Simulation summary

MgCu2TiS4 [I-4] / PBEsol / volume 19 Å³ per atom
Cu3Ni3Sc2 [R32] / PBEsol / E_form -0.3 eV atom⁻¹
FeAuIBr3 [P1] / HSE06+D3 / net magnetization 0.0 μ_B/atom
C2H12N12O4 [C2/c], at 3 GPa / rVV10 / calculated Eg^dir 1.946 eV